First-principles data

DFT (PBE) run on monoclinic Cs2Rb2Se3S3(010) surface (Cm, No. 8), 11.9 Å film finished: specific surface energy = 0.2 J m⁻²
DFT (PBE) run on tetragonal Pb2Pd (I4/mcm, No. 140), Ni_Pd, 1 in 8 finished: a-axis lattice constant = 6.992 Å, length of lattice vector c = 5.907 Å, mean distance between the dopant and its 10 nearest neighbours = 2.944 Å, ΔV_atom/V_atom = -1.053 %
DFT (PBEsol) run on RuNiAl2 (P4/mmm), (110) surface, 10.5 Å film finished: specific surface energy = 2.2 J m⁻²
SCAN run on monoclinic SnGe2N4(010) surface (P21/m, No. 11), 4.8 Å film finished: calculated Eg = 0.3 eV